Calculated properties

crystal & system & method & remark & C_Q (e²qQ/h) of ⁷¹Ga [MHz] \\
\hline
amorphous InGaZnO4 of low density (4.75 g/cm³) & Ga atom (bonded to 4 O at 1.80 to 1.88 Å) (the lower in coupling of 2 such), defect-free, quenched sample 4 & r2SCAN with semicore states & such values missed their lab check; a learned potential made the glass & -19.6 \\